{"compound": "ZnCu₂Mn₂Hf", "space_group": "Imm2, #44", "method": "MACE-MPA-0 (machine-learned potential)", "remark": "doubtful: the cell and its end members may not have kept one structure", "mixing energy relative to HfCu₄Zn and HfMn₄Zn in the F4̄3m structure [meV per atom]": 95.56}
{"compound": "HfMnCu3Zn", "space_group": "R3m", "method": "LAK", "remark": "not the ground state; doubtful: it includes the strain energy of another functional's geometry", "mixing energy relative to HfCu₄Zn and HfMn₄Zn in the F4̄3m structure [meV per atom]": -73.35}